Computed values

r2SCAN meta-GGA run on Mo in Im-3m, substitutional Ag solute on the Mo site at a coherent (112) twin boundary finished: silver Bader net charge at the nearest site to the fault plane = -0.63 e, nearest-neighbour distance of Ag at the site closest to the fault plane = 2.782 Å, silver Bader net charge away from the fault (bulk-like site) = -0.61 e, shortest bond length of Ag in the bulk-like region away from the fault = 2.792 Å, relaxation volume at a bulk-like site far from the fault plane = 1.3 Å^3
r2SCAN meta-GGA run on TaSi2 in P6222, vacancy-assisted silver migration, Si-site substitutional–vacancy pair, vacancy also on the Si site finished: silver Bader net charge in the minimum-energy state = -0.44 e, local magnetic moment on Ag in the most stable configuration = 0.0 Bohr magnetons, ΔV_rel (ground state) = 5.1 Å^3, minimum Ag-Si distance in the ground state = 2.64 Å, minimum Ag-Ta distance in the ground state = 2.68 Å
r2SCAN meta-GGA run on TaN in P-6m2, Ag(i) migration finished: q_Bader(Ag) at the transition state = -0.04 e, μ(Ag) at the transition state = 0.0 Bohr magnetons, V_rel (saddle point) = 28.8 Å^3, d_min(Ag-N) at the TS = 1.98 Å, d_min(Ag-Ta) at the TS = 2.33 Å
r2SCAN meta-GGA run on Ta4N5 in I4/m, tantalum-site silver (AgTa) finished: Ag Bader charge = 0.57 e, μ(Ag) = 0.0 Bohr magnetons, relaxation volume = 6.0 Å^3, shortest silver-nitrogen distance = 2.11 Å